Computed values

| formula | symmetry | case | functional | remark | isotropic ²⁷Al hyperfine coupling a [MHz] | axial ²⁷Al hyperfine coupling b (A∥ = a + 2b) [MHz] |
|---|---|---|---|---|---|---|
| 2H-aluminum nitride | - | Sc-for-Al substitution neighboring an interstitial H atom, charge 0, spin 1/2, about Cs symmetry, nucleus: Al with 4 N at 1.88 to 1.90 Å, 3.95 Å from the atom with the most spin, mean of 2 alike | DD-PBE0 on HSE06 geometries | this charge is never the stable one; the isotropic part lacks core polarization | 24.8 | 2.77 |
| θ-Al2O3 | C2/m | Hf on Al's site next to Si on Al's site, charge -1, spin 1/2, on the Al site with 4 O at a mean 1.77 Å and the Al site with 6 O at a mean 1.93 Å, about Cs symmetry, nucleus: Al with 4 O at 1.76 to 1.81 Å, 2.98 Å from the atom with the most spin, mean of 2 alike | r²SCAN on HSE06 geometries | the isotropic part lacks core polarization | 67.9 | 11.2 |